{"formula": "(010)-oriented orthorhombic Ag5Pd6Mg surface", "sg": "Cmmm", "case": "film 18.0 angstroms in thickness", "xc": "DFT-HSE06", "remark": "doubtful", "work function [eV]": 4.7}
{"formula": "tetragonal Co2CrTi", "sg": "P4/mmm", "case": "neutral cobalt on the chromium site (Co_{Cr}), 32 atoms/cell", "xc": "r2SCAN+rVV10", "remark": "doubtful", "density of states within about 0.4 eV of the Fermi level [states/eV per atom]": 0.491, "spin polarisation near the Fermi level [%]": 42.95, "net spin moment of the cell [μB]": 33.01, "largest spin moment on one atom [μB]": 2.539}
{"formula": "monoclinic Co16MoFe", "sg": "C2/m", "xc": "HISS", "net moment [μB per atom]": 1.9}
{"formula": "trigonal In2AuPd", "sg": "P-3m1", "xc": "MACE-MPA-0 (machine-learned potential)", "lowest optical phonon at the zone centre (negative if imaginary) [cm⁻¹]": 75.84}